Crystal	Symmetry	Case	Theory	Remark	Result
ordered Hf0.5Zr0.5S2	No. 10	-2% uniaxial deformation along [010]	r²SCAN+D3(BJ)	-	strain energy 4.127 meV/atom; stress along the uniaxial loading direction (positive for tension) -2.941 GPa
Ge5C	No. 4	+1.5% uniaxial deformation along [010]	r²SCAN	doubtful	strain energy 0.442 meV/atom
Cu2B2S3Se	No. 5	+2% equibiaxial strain in (001), other strain components zero	PET-OMat-S (machine-learned potential)	-	strain energy 8.861 meV/atom; avg. in-plane stress (+ = tension) 4.550 GPa
Heusler MnCo2Sn	-	-1.5% uniaxial deformation along [110]	SevenNet-l3i5 (machine-learned potential)	-	strain energy 0.524 meV/atom; stress along the uniaxial loading direction (positive for tension) -0.746 GPa
scheelite SrWO4	-	+0.8% uniaxial deformation along [110]	PET-MAD-S 1.6 (machine-learned potential)	-	strain energy 0.285 meV/atom; stress along the uniaxial loading direction (positive for tension) 0.785 GPa
ordered Si0.5Ge0.375Sn0.125	No. 8	-3% equibiaxial strain in (001), other strain components zero	PET-OMAD-S (machine-learned potential)	-	strain energy 19.96 meV/atom; avg. in-plane stress (+ = tension) -4.798 GPa
hcp Ru	P63/mmc	+3% uniaxial strain along [0001]	EAM (force field)	-	strain energy 14.33 meV/atom; stress along the uniaxial loading direction (positive for tension) 12.33 GPa
wurtzite GaN	-	+2.4% strain along the [1-100] axis, no transverse cell relaxation	r²SCAN	-	strain energy 6.899 meV/atom; stress along the uniaxial loading direction (positive for tension) 8.251 GPa
CdAl4P4Te	No. 160	+2% strain along the [11-20] axis, no transverse cell relaxation	DFT-LDA	-	strain energy 3.633 meV/atom; stress along the uniaxial loading direction (positive for tension) 2.580 GPa
TiNi2	No. 63	-1% uniaxial deformation along [010]	GGA-PBEsol	-	strain energy 0.734 meV/atom; stress along the uniaxial loading direction (positive for tension) -1.745 GPa
HfMoSi2C4	P3m1	+1% biaxial strain in the (0001) plane	HSE03	-	strain energy 3.148 meV/atom; avg. in-plane stress (+ = tension) 4.046 GPa
Cd2HfSnO6	No. 146	(0001) plane strained biaxially by -3%	GGA-PBEsol	-	strain energy 23.24 meV/atom; avg. in-plane stress (+ = tension) -10.01 GPa
AlBP2	P-4m2	-1.5% uniaxial strain along [110], other dimensions held	r²SCAN	-	strain energy 2.130 meV/atom; stress along the uniaxial loading direction (positive for tension) -2.784 GPa
ordered AlP0.5Sb0.5	No. 115	(110) plane strained biaxially by +1%	MACE-MPA-0 (machine-learned potential)	-	strain energy 1.513 meV/atom; avg. in-plane stress (+ = tension) 0.966 GPa
CuMoO4-III	P-1	-4.5% biaxial strain in the (010) plane, other dimensions held	PET-OMat-S (machine-learned potential)	not the ground state	strain energy 38.08 meV/atom; avg. in-plane stress (+ = tension) -12.95 GPa
Sr2P2O7	No. 12	shear strain of +2.25% between the [001] and [010] directions	r²SCAN	-	strain energy 0.709 meV/atom; shearing stress (τ) 0.689 GPa
Cd2Zn3O5	Cm	-1.2% uniaxial strain along [100]	PET-MAD-S 1.6 (machine-learned potential)	-	strain energy 0.660 meV/atom; stress along the uniaxial loading direction (positive for tension) -1.369 GPa
fluorite CdF2	Fm-3m	-2.25% uniaxial strain along [111], other dimensions held	rev-vdW-DF2	-	strain energy 4.789 meV/atom; stress along the uniaxial loading direction (positive for tension) -3.250 GPa
ordered Ga0.25Al0.75N	No. 38	(001) plane strained biaxially by -1.5%	PET-OMAD-S (machine-learned potential)	-	strain energy 4.206 meV/atom; avg. in-plane stress (+ = tension) -4.267 GPa
Pb2ZrTiO6	No. 8	(010) plane strained biaxially by -3%	DFT-LDA	-	strain energy 19.46 meV/atom; avg. in-plane stress (+ = tension) -7.949 GPa
TiIr7	No. 225	(001) plane strained biaxially by +2%	PET-OMat-S (machine-learned potential)	-	strain energy 18.34 meV/atom; avg. in-plane stress (+ = tension) 9.794 GPa
ZnHfO3	No. 161	+1.5% strain along the [1-100] axis, no transverse cell relaxation	r²SCAN	-	strain energy 2.504 meV/atom; stress along the uniaxial loading direction (positive for tension) 4.579 GPa
zinc-blende BP	-	(111) plane strained biaxially by -1.2%	PBEsol+D3(BJ)	-	strain energy 5.361 meV/atom; avg. in-plane stress (+ = tension) -5.938 GPa
ScGaAl2N4	No. 156	-1.5% strain along the [0001] axis, no transverse cell relaxation	mBEEF	-	strain energy 2.824 meV/atom; stress along the uniaxial loading direction (positive for tension) -4.906 GPa
Zn7Se4S2Te	No. 8	shear strain of +5.4% between the [001] and [010] directions	SevenNet-l3i5+D3(BJ) (machine-learned potential)	-	strain energy 6.565 meV/atom; shearing stress (τ) 1.752 GPa
10H-ZnS	No. 186	-2.4% equibiaxial strain in (0001), other strain components zero	r²SCAN	-	strain energy 14.05 meV/atom; avg. in-plane stress (+ = tension) -5.040 GPa
AgCNS	No. 58	(001) plane strained biaxially by +0.75%	DFT-LDA	-	strain energy 0.265 meV/atom; avg. in-plane stress (+ = tension) 0.291 GPa
Al3PAsSb	No. 8	shear strain of +6.75% between the [010] and [001] directions	GGA-PBEsol	-	strain energy 13.45 meV/atom; shearing stress (τ) 2.662 GPa
B11 TiAg	No. 129	shear strain of +2.4% between the [100] and [001] directions	EAM (force field)	-	strain energy 1.535 meV/atom; shearing stress (τ) 1.141 GPa
Ag2HgSnS4	No. 121	-1% uniaxial deformation along [001]	MACE-MPA-0 (machine-learned potential)	-	strain energy 0.154 meV/atom; stress along the uniaxial loading direction (positive for tension) -0.183 GPa
S	No. 154	shear strain of +2.4% between the [1-100] and [11-20] directions	rVV10	-	strain energy 0.290 meV/atom; shearing stress (τ) 0.162 GPa
SiGe	Fmmm	-1.5% biaxial strain in the (001) plane, other dimensions held	PET-OMAD-S (machine-learned potential)	-	strain energy 5.553 meV/atom; avg. in-plane stress (+ = tension) -2.723 GPa